Computed values

thermal ALD of CoAl on Al/Co-terminated CoAl(110) from Co(EtCp)2, then Al(CH3)3, then H2, doses: 10 Pa for 2 s then 100 Pa for 10 s then 100 Pa for 10 s, with 5 s purges by a mean-field microkinetic model on r2SCAN+rVV10//rev-vdW-DF2 (worse than guessing on published processes) (remark: this model missed its lab check; the model has no sink for the precursor's carbon, so any that stays limits growth; the slab's lower magnetic state isn't used; the cycles deposit an excess of the co-reactant's metal, with solid Al4C3 favoured) → net Al deposition per ALD cycle at 400 °C 1.8 atoms/nm²